- intermetallic Pt2Ni3 [R-3m], Pt-site Co, 1 in 14: PET-OMat-S (machine-learned potential) substitution energy E_sub 0.04 eV
- TiGa2F8 (titanium gallium fluoride) [C2/m], Ga-site Ge, 1 in 6: r2SCAN-L (remark: doubtful: it includes the strain energy of another functional's geometry) substitution energy E_sub 1.61 eV
- Sn3Ge2Si7 [Pm], Ge-site Al (next to 2 Si and 2 Sn), 1 in 4: PET-OMat-S (machine-learned potential) substitution energy E_sub 0.34 eV
- ordered Sr0.5Ca0.5Bi3 [P4/mmm], Bi-site In (next to 8 Bi and 4 Sr), 1 in 24: LAK (remark: doubtful: it includes the strain energy of another functional's geometry) substitution energy E_sub -0.26 eV
- chalcopyrite silver aluminium telluride, Ag-site Ir, 1 in 10: r2SCAN+D3(BJ)-ATM substitution energy E_sub 2.51 eV
- cubic potassium bismuthide [Fm-3m], Bi-site Se, 1 in 8: r²SCAN (remark: doubtful) substitution energy E_sub -0.65 eV
- Ni4Cu3Zn [I4/mmm], Al substituting for Zn, 1 in 4: r²SCAN substitution energy E_sub -1.34 eV
- Ca5Ir3O12 (calcium iridium oxide) [P-62m], Ir-site Sn, 1 in 6: LDA (remark: doubtful: it includes the strain energy of another functional's geometry) substitution energy E_sub -1.83 eV
- Ga4Al3As7 [Imm2], P substituting for As (site 4 of 7), 1 in 14: HSE06 substitution energy E_sub -0.06 eV
- bixbyite indium(III) oxide [Ia-3], In-site Bi (site 1 of 2), 1 in 16: r2SCAN+rVV10 substitution energy E_sub 1.98 eV
- hexagonal cadmium telluride, Cd-site Ga, 1 in 18: PBEsol (remark: doubtful) substitution energy E_sub 0.86 eV
- BaMgZn2Al2 [P-3m1], In substituting for Zn, 1 in 8: r²SCAN substitution energy E_sub 0.02 eV
- V3Al2C [P4132], N substituting for C, 1 in 4: PBEsol substitution energy E_sub -1.61 eV
- BaSrMn2O5 [P4/mmm], Ti substituting for Mn, 1 in 8: N12 (remark: not the ground state; doubtful: it includes the strain energy of another functional's geometry) substitution energy E_sub -4.03 eV
- GdVO4 [I41/amd], Eu substituting for Gd, 1 in 6: r²SCAN (remark: doubtful: the run may have ended in a false, metastable or unconverged electronic or spin state) substitution energy E_sub 1.78 eV
- rock-salt indium(III) arsenide [Fm-3m], In-site Au, 1 in 27: PBEsol (remark: doubtful) substitution energy E_sub 0.53 eV